Computed values

bare Mo(110) slab, Cl atom (in BCl; bonded to B) of reacted BCl3 (split into BCl (on Mo) and 2 × Cl (on Mo)), 0.89 nm⁻² coverage
functional: PBEsol ΔSCF on r2SCAN+rVV10 geometries
remark: not checked against measurements; other products may be lower
Cl 2p3/2 BE shift (after adding the work function of the surface without adsorbates, reference: Cl attached to B in BCl3 vapor): -3.46 eV

a-InGaZnO4 model prepared by cooling at 270 K/ps, O atom (bonded to 1 In and 2 Ga; 3.01 Å from the defect) at an O vacancy holding one H (charge +1; as H on metal; the missing O was bonded to 2 In and 2 Zn; nearest metals Zn at 1.7 Å, Zn at 2.0 Å, In at 2.1 Å, In at 3.0 Å and In at 3.5 Å)
functional: LAK on r2SCAN geometries
remark: such values missed their lab check; a learned potential made the glass
¹⁷O quadrupole coupling C_Q (eQV_zz/h): 4.15 MHz

Ta(NMe2)5 adsorbed on β-Si3N4(0001) with 6.0 OH and 6.0 NH per nm², molecular adsorption, coverage 0.67 nm⁻²
functional: rev-vdW-DF2//r2SCAN+rVV10
remark: not checked against measurements; the surface is metastable, as it has a lower form; at best metastable, as a reacted form is lower in r2SCAN+rVV10
adsorption energy, negative when adsorption is favourable: -0.77 eV

Al(CH3)2Cl adsorbed on Al-terminated θ-CuAl2(001) precovered with 10.9 N per nm², 1.46 nm² cell
functional: RPBE//rev-vdW-DF2
remark: the same calculation in rev-vdW-DF2 missed its lab check on clean surfaces; the surface itself rearranges; may include a further rebuilding of the surface
surface binding energy of the adsorbate, E_b (negative if bound): -1.30 eV

conversion of adsorbed CH2CHCCH2 and adsorbed oxygen into adsorbed CH2CCHCH and adsorbed OH on Ru(10-15)
functional: optB88-vdW//rev-vdW-DF2
remark: not checked against measurements
reaction energy for separately adsorbed reactants and products: 0.03 eV

aqueous-phase Ti–O bond breaking by the HF2⁻ anion in titanium silicate modeled by the Ti(OH)3-OSi(OH)3 cluster, 1 M etchant, 3 more waters treated explicitly, bond from the metal to the incoming group forms first
functional: B3LYP-D4/C-PCM
remark: this method missed its lab check; the metal has fewer neighbors than in many solids, so may react far more easily than its film; the metal may hold too few waters; ωB97M-V's barriers on metals are below measured ones; forms with a further bridge, which can be much lower, were left out
Gibbs free energy increase at 25 °C between the two points that define the ωB97M-V barrier: 47.1 kJ/mol

amorphous In-Ga-Zn oxide (In:Ga:Zn = 4:1:1), O atom (bonded to 3 In and 1 Ga; 2.98 Å from the defect) at an O vacancy (charge +2; the missing O was bonded to 3 In and 1 Ga; nearest metals In at 2.2 Å, In at 2.4 Å, Ga at 2.6 Å, In at 2.8 Å and In at 3.8 Å)
functional: DFT-r2SCAN
remark: not checked against measurements; a learned potential made the glass; without the cell's charged background, about 0.2 eV higher per unit of positive charge; with the core hole its sign may differ
O 1s BE shift (initial state only) vs. mean O BE of the defect-free film: 0.53 eV
O 1s binding energy shift in the initial-state approximation, relative to the same atom without the defect: -0.07 eV

polar orthorhombic (Pca21) Hf0.5Zr0.5O2 with Mg on 3.12% of the cation sites and compensating vacancies on 1.56% of the O sites, (001) film at +2% biaxial strain, one quasi-random Zr16Hf15MgO63 cell
functional: r2SCAN+rVV10
density (ρ): 7.782 g/cm³
effective polar phonon frequency: 285 cm^-1

In substituting for one Ta atom at a depth of 4.0 Å in Al-terminated Al3Ta(110)
functional: rev-vdW-DF2
Δz of In from the topmost clean-surface atoms (positive outward): -3.25 Å
off-site displacement of In: 0.72 Å
nearest In–Al separation: 2.77 Å
nearest In–Ta separation: 3.34 Å
net Bader charge of In: -0.73 e
largest shift in a host atom's position: 0.66 Å

otherwise H-covered 4H-SiC(000-1), reaction SiH3* → SiH3(g) (desorption of a radical) at a surface C atom, a neighbouring C bears H, 0.98 nm² cell
functional: r2SCAN+rVV10
remark: not checked against measurements
calculated desorption energy: 3.92 eV

low-cristobalite SiO2(101) carrying 4.9 single (Q³) SiOH groups per 100 Å², reaction O-H* + AlHMe2 → O-AlMe2* + H2 (first ligand exchange), 1.63 nm² supercell
functional: r2SCAN+rVV10
highest occupied orbital energy E_HOMO of the unreacted slab (vacuum level at zero): -8.31 eV
position of the initial slab's lowest empty electronic state relative to E_vac: -1.59 eV
change in outward dipole moment per cell from the initial surface to the transition state: 0.10 e Å

bare TiN(100), bis(ethylcyclopentadienyl)ruthenium adsorbed on a full inhibitor layer of butylamine (bound by BuNH2 → C4H10N* + ½ H2; 5.6 per nm²), less one molecule per cell,, 1.78 nm² cell, gas at 10 Pa
functional: transition-state theory on optB88-vdW//r2SCAN+rVV10
remark: not checked against measurements; with estimated vibrations
log₁₀ of the equilibrium fractional surface coverage of the undissociated molecule at 250 °C, reactions excluded: -4.3